crystal & space group & method & result \\
\hline
tetragonal V-Mn-Ru-Ga compound VMnRuGa & #99 & r²SCAN + spin-orbit coupling & Mn orbital moment for magnetization along the c axis 0.013 μ_B; Ru orbital moment for magnetization along the c axis 0.032 μ_B; Ga orbital moment for magnetization along the c axis -0.003 μ_B; Mn orbital moment for magnetization along the a axis 0.023 μ_B \\
tetragonal iron gallium carbide Fe6Ga2C & #123 & r²SCAN + spin-orbit coupling & C orbital moment for magnetization along the c axis 0.005 μ_B \\
tetragonal Ni-Pt-Al compound Ni2PtAl & #123 & r²SCAN + spin-orbit coupling & Ni orbital moment for magnetization along the c axis 0.025 μ_B; Al orbital moment for magnetization along the c axis -0.002 μ_B; Ni orbital moment for magnetization along the a axis 0.009 μ_B; Al orbital moment for magnetization along the a axis 0.002 μ_B \\
orthorhombic Mn-Pt-Zn compound MnPt2Zn2 & #65 & r²SCAN + spin-orbit coupling & Mn orbital moment for magnetization along the a axis 0.031 μ_B; orbital magnetic moment of manganese with spins along the b axis 0.030 μ_B \\
tetragonal magnesium iron germanide MgFeGe & #129 & r²SCAN + spin-orbit coupling & Fe orbital moment for magnetization along the c axis 0.062 μ_B; Fe orbital moment for magnetization along the a axis 0.064 μ_B \\
FeNi12Al3 & P4/mmm & r²SCAN + spin-orbit coupling & Fe orbital moment for magnetization along the c axis 0.050 μ_B; Fe orbital moment for magnetization along the a axis 0.047 μ_B \\
monoclinic calcium chromium zirconium oxide Ca2CrZrO6 & #14 & r²SCAN + spin-orbit coupling & orbital contribution to the Cr magnetic moment with spins oriented along [1 0 0.72] -0.041 μ_B; orbital moment μL of Cr with magnetisation parallel to [4 0 −1] -0.030 μ_B \\
NbV2As3 & Pmc21 & r²SCAN + spin-orbit coupling & orbital magnetic moment of niobium with spins along the b axis 0.002 μ_B \\
monoclinic V5Se4S4 & #12 & r²SCAN + spin-orbit coupling & orbital magnetic moment of sulfur with spins along the b axis 0.002 μ_B; orbital contribution to the S magnetic moment with spins oriented along [0.51 0 1] 0.000 μ_B \\
YMnNi2 & R-3m & r²SCAN + spin-orbit coupling & orbital contribution to the Mn magnetic moment with spins oriented along [−0.12 −0.25 1] 0.019 μ_B; orbital contribution to the Ni magnetic moment with spins oriented along [−0.12 −0.25 1] 0.004 μ_B; Mn orbital moment for magnetization along the a axis 0.010 μ_B \\
tetragonal Fe-Al compound FeAl & #123 & r²SCAN + spin-orbit coupling & Fe orbital moment for magnetization along the c axis 0.053 μ_B; Fe orbital moment for magnetization along the a axis 0.058 μ_B \\
tetragonal Nb-Co-Ir compound Nb2CoIr9 & #123 & r²SCAN + spin-orbit coupling & Nb orbital moment for magnetization along the a axis 0.008 μ_B \\
monoclinic Fe-Zn-Ga compound Fe6Zn2Ga & #12 & r²SCAN + spin-orbit coupling & orbital magnetic moment of gallium with spins along the b axis -0.002 μ_B; orbital contribution to the Ga magnetic moment with spins oriented along [1 0 0.43] 0.000 μ_B \\
CaMnO3 & R-3 & r²SCAN + spin-orbit coupling & Mn orbital moment for magnetization along the c axis -0.014 μ_B; Mn orbital moment for magnetization along the a axis -0.015 μ_B \\
orthorhombic Mn-Ni-Zn compound MnNi6Zn2 & #69 & r²SCAN + spin-orbit coupling & Mn orbital moment for magnetization along the c axis 0.018 μ_B; Mn orbital moment for magnetization along the a axis 0.019 μ_B \\
trigonal chromium titanium tantalum oxide CrTiTaO6 & #163 & r²SCAN + spin-orbit coupling & Cr orbital moment for magnetization along the c axis -0.033 μ_B; orbital moment μL of Cr with magnetisation parallel to [1 −1 0] -0.030 μ_B \\
Mn4SnTe8 & R-3m & r²SCAN + spin-orbit coupling & Sn orbital moment for magnetization along the c axis -0.009 μ_B; Sn orbital moment for magnetization along the a axis -0.012 μ_B \\
tetragonal Rh-Pt-Au compound Rh2Pt9Au & #123 & r²SCAN + spin-orbit coupling & Rh orbital moment for magnetization along the c axis 0.033 μ_B; Au orbital moment for magnetization along the c axis 0.006 μ_B; Rh orbital moment for magnetization along the a axis 0.043 μ_B; Au orbital moment for magnetization along the a axis 0.006 μ_B \\
Ti3Fe3Ge2Si & P-62m & r²SCAN + spin-orbit coupling & Ti orbital moment for magnetization along the a axis -0.008 μ_B; Fe orbital moment for magnetization along the a axis 0.045 μ_B; Si orbital moment for magnetization along the a axis -0.002 μ_B; orbital moment μL of Fe with magnetisation parallel to [120] 0.043 μ_B; orbital moment μL of Si with magnetisation parallel to [120] 0.000 μ_B \\
orthorhombic V-Cr-Ga compound V2CrGa & #40 & r²SCAN + spin-orbit coupling & orbital contribution to the Cr magnetic moment with spins oriented along [1 −0.10 0] -0.011 μ_B; orbital contribution to the Cr magnetic moment with spins oriented along [0.20 1 0] -0.012 μ_B \\
tetragonal La3Fe2Ge2N3 & #139 & r²SCAN + spin-orbit coupling & Fe orbital moment for magnetization along the a axis 0.050 μ_B \\
monoclinic lithium manganese ruthenium oxide Li3MnRuO6 & #5 & r²SCAN + spin-orbit coupling & orbital moment μL of Mn with magnetisation parallel to [104] -0.013 μ_B; orbital moment μL of Ru with magnetisation parallel to [104] -0.015 μ_B; orbital magnetic moment of manganese with spins along the b axis -0.013 μ_B; orbital magnetic moment of ruthenium with spins along the b axis -0.011 μ_B \\
cubic chromium gallium silicide Cr6GaSi & #200 & r²SCAN + spin-orbit coupling & orbital moment μL of Cr with magnetisation parallel to [111] -0.008 μ_B; orbital moment μL of Cr with magnetisation parallel to [2 −1 −1] -0.006 μ_B \\
brownmillerite Sr2MnGaO5 & - & r²SCAN + spin-orbit coupling & orbital magnetic moment of manganese with spins along the b axis -0.002 μ_B \\
orthorhombic Y-Nb-Co compound Y2NbCo2 & #71 & r²SCAN + spin-orbit coupling & orbital contribution to the Y magnetic moment with spins oriented along [1 0 0.10] -0.004 μ_B; orbital contribution to the Co magnetic moment with spins oriented along [1 0 0.10] 0.048 μ_B; orbital contribution to the Y magnetic moment with spins oriented along [−0.54 0 1] -0.002 μ_B; orbital contribution to the Co magnetic moment with spins oriented along [−0.54 0 1] 0.038 μ_B \\
trigonal thallium tin vanadium iodide TlSnVI6 & #149 & r²SCAN + spin-orbit coupling & I orbital moment for magnetization along the c axis 0.020 μ_B; orbital moment μL of I with magnetisation parallel to [1 −1 0] 0.017 μ_B \\
elpasolite Rb2NaFeF6 & - & r²SCAN + spin-orbit coupling & Fe orbital moment for magnetization along the c axis 0.012 μ_B; Fe orbital moment for magnetization along the a axis 0.012 μ_B \\
trigonal francium molybdenum chloride Fr3MoCl6 & #163 & r²SCAN + spin-orbit coupling & Cl orbital moment for magnetization along the c axis 0.002 μ_B; orbital moment μL of Cl with magnetisation parallel to [1 −1 0] 0.002 μ_B \\
tetragonal strontium chromium copper arsenide SrCrCuAs2 & #119 & r²SCAN + spin-orbit coupling & Cr orbital moment for magnetization along the c axis -0.017 μ_B; As orbital moment for magnetization along the c axis 0.002 μ_B; Cr orbital moment for magnetization along the a axis -0.014 μ_B; As orbital moment for magnetization along the a axis 0.004 μ_B \\
monoclinic Ni-Pt-Cu compound NiPt2Cu2 & #12 & r²SCAN + spin-orbit coupling & orbital contribution to the Ni magnetic moment with spins oriented along [1 0 0.82] 0.023 μ_B; orbital contribution to the Pt magnetic moment with spins oriented along [1 0 0.82] 0.055 μ_B; orbital magnetic moment of nickel with spins along the b axis 0.019 μ_B; orbital magnetic moment of platinum with spins along the b axis 0.052 μ_B \\
tetragonal manganese gallium selenide MnGa2Se4 & #111 & r²SCAN + spin-orbit coupling & Mn orbital moment for magnetization along the c axis 0.009 μ_B; Mn orbital moment for magnetization along the a axis 0.015 μ_B \\
tetragonal Co-Rh-Zn compound CoRh2Zn & #123 & r²SCAN + spin-orbit coupling & Co orbital moment for magnetization along the c axis 0.069 μ_B; Rh orbital moment for magnetization along the c axis 0.070 μ_B; Rh orbital moment for magnetization along the a axis 0.062 μ_B \\